| Crystal | Space group | Case | Theory | Remark | Result |
|---|---|---|---|---|---|
| amorphous Al2O3 with 7.2 OH/nm² | - | H2O adsorbed on a full inhibitor layer of acetic acid (bound by AcOH + OH* → C2H3O2* + H2O; 5.4 per nm²), in-plane cell area 1.11 nm² | rev-vdW-DF2//r2SCAN+rVV10 | r2SCAN+rVV10 missed its lab check on layers' densities and losses; one patch of a glass that a learned potential made; the slab has a lower form | energy of molecular adsorption, with negative values meaning bound -0.90 eV |
| bare Mo(110) | - | Si atom (bonded to N and 3 C) of intact adsorbed SiMe3(NEt2), coverage 0.89 per nm² | r2SCAN ΔSCF on r2SCAN+rVV10 geometries | its lab check passed, but had no case like this; the hole is probably overscreened in this small cell | Fermi-referenced Si 2p3/2 XPS binding energy calibrated to a single measured peak 101.37 eV |
| amorphous InGaZnO4 of low density (5.24 g/cm³) | - | O atom (neighbours Zn at 1.88 Å (which has 3 O), Zn at 1.89 Å (4 O), Zn at 2.08 Å (4 O), In at 2.17 Å (5 O)), defect-free, quenched sample 1, 1 eV broadening, energy scale calibrated to ZnO's measured peak | r2SCAN with half a core hole | not checked against measurements; a learned potential made the glass | σ_peak (O K-edge absorption, 1st of 3 peaks) 1.16 Mb; O K-edge XAS peak cross-section (peak 2 of 3) 1.04 Mb; oxygen K-edge X-ray absorption cross section at peak 3 of 3 0.49 Mb |
| a-SiO2 after densification | - | one H2O molecule, at one supercell's bottleneck, ringed by 6 Si and 6 O atoms and centred 2.13 Å from the nearest atom of the empty host, with a closest H–O contact of 1.92 Å | rev-vdW-DF2 on r2SCAN+rVV10 geometries | not checked against measurements; the glass is a bond-switching model | permeation activation energy EP (maximum along the most favorable pathway through the glass, measured from the free gas) 1.24 eV; migration energy Em (deepest site to the peak of the lowest-barrier path across the glass) 1.50 eV |
| ZrN | Fm-3m | C at an interstitial site, most stable site, C takes a site of N and pushes that atom out, C next to 1 N, host N displaced off the lattice sites | r²SCAN | - | partial charge on carbon from Bader analysis -1.16 e; Bader atomic volume of carbon 11.2 Å³ |
| bare Ru(0001) surface | - | surface Ru atom (bonded to 9 Ru, and to O of the adsorbate; level with the adsorbate-free surface's top heavy atom) beside reacted MoOCl4 (split into ClMoO (on Ru) and 3 × Cl (on Ru)), adsorption density 0.99 nm⁻² | PBEsol ΔSCF on r2SCAN+rVV10 geometries | its lab check passed, but had no case like this; other products may be lower | Fermi-referenced Ru 3d5/2 XPS binding energy calibrated to a single measured peak 279.95 eV; Ru 3d5/2 chemical shift referenced to the substrate's own Ru 3d5/2 line -0.04 eV |
| one W atom on free-standing graphene with a six-atom hole (one ring) whose 6 rim atoms are replaced by O | - | - | r2SCAN+rVV10 | not checked against measurements; assumes that the spin changes freely | energy barrier for passing through the monolayer from the landing site 0.99 eV |
| amorphous Na2Si2O5 network | - | reaction Si-O + H2O → Si-OH + H-O of one molecule with one Si-O bond, at one 1.57 Å bond picked for a low transition state, with the attacked Si bonded to 4 O, and the leaving O to 1 Si and 3 Na at angles of 92°, 100° and 147° to the bond, in the product | r2SCAN+rVV10 | a learned potential made the glass; other bonds change too; the attacked bond doesn't fully break | Bader charge on Si at the site of attack 3.24 e; Bader charge of the leaving oxygen -1.47 e; partial charge (Bader) on the molecule's O -1.47 e; AIM charge on the hydrogen atom being transferred 0.63 e |
| Ni2Si | Pnma | free-standing (010) slab, 0.18 nm thick,, 1 monolayer, 300 K, transport along [001] | PBEsol on rescaled r2SCAN geometries | not checked against measurements | ballistic conductance divided by width (Gb/W) 2.69 G₀/nm; ballistic electrical conductance divided by cross-section area 1.13 ×10¹⁵ S/m²; Sharvin conductance per unit area relative to the bulk value 1.84; σ/σ_bulk in the constant relaxation time approximation with τ = τ_bulk 1.89; percentage of ballistic conductance carried by majority-spin electrons 59 % |
| HfZrO4 | P-1 | Er-for-Zr substitution, ordered alloy | HSE | - | nearest-neighbour Er–O distance, charge state +1 2.17 Å; Er off-site displacement, q = +1 0.20 Å; nearest-neighbour Er–O distance, charge state -1 2.18 Å; Er off-site displacement, q = -1 0.04 Å |
| Si-H cleavage reaction between the HF2⁻ anion and SiGe in aqueous media (cluster model: SiH2(GeH3)-H) | - | with 3 extra explicit water molecules and 1 M etchant, via an associative route | ωB97M-V/C-PCM//B3LYP-D4 | this method missed its lab check | effective activation Gibbs energy at 25 °C (maximum rise above the lowest preceding minimum, reactants included) 76.4 kJ/mol; log10 of the reaction rate per bond in 1/s from the Eyring equation at 25 °C with 1 M etchant -0.6 |
| reaction Si3H8* → SiH3SiH2* + SiH3* on Mo/Si-terminated tetragonal MoSi2(110) | - | - | harmonic transition-state theory on optB88-vdW//rev-vdW-DF2 | the same calculation in rev-vdW-DF2 missed its lab check on barriers; an adsorbate has partly split; it probably has a faster way to split | base-10 logarithm of the forward reaction rate constant in s⁻¹ at 200 °C 11.6; base-10 logarithm of the forward reaction rate constant in s⁻¹ at 300 °C 11.7; base-10 logarithm of the forward reaction rate constant in s⁻¹ at 400 °C 11.8; log10 of the backward rate constant in site⁻¹ s⁻¹ at 300 °C and unit coverages 10.9 |
| amorphous mixed oxide of indium, gallium and zinc in the atomic proportions 10:1:1 | - | In atom (bonded to 6 O at 2.08 to 2.37 Å), non-defective cell, melt-quench realization 1 | HSE06 on r2SCAN geometries | such values missed their lab check, which had only other elements; a learned potential made the glass | ¹¹⁵In NQCC (C_Q) -204 MHz |
| elementary step CCCHO* + * → CCCO* + H* on Cu(111) | - | - | rev-vdW-DF2 | - | C-H bond length in the transition state (breaking bond) 1.69 Å; imaginary frequency of the transition state (magnitude, rigid slab) 761 1/cm; transition-state net Bader charge of the adsorbate -0.71 e; ΔZPE‡ (forward) -0.18 eV |
| S grain boundary diffusion along the Σ9 (221)[1-10] symmetric tilt boundary in fcc Ag | - | - | GGA-PBEsol | the same calculation in r2SCAN missed its lab check; may depend on the cell's width | activation energy difference relative to bulk diffusion, along the easiest direction -0.79 eV; Qgb,min − Q_bulk + E_seg -1.23 eV |
| gas-phase ion-pair formation e⁻ + Ru(allyl) → Ru⁺ + allyl⁻ + e⁻ | - | - | r2SCAN-D4//ωB97X-D3(BJ) | not checked against measurements; an atom's spin-orbit lowering may be too small | 0 K thermochemical threshold energy 9.83 eV |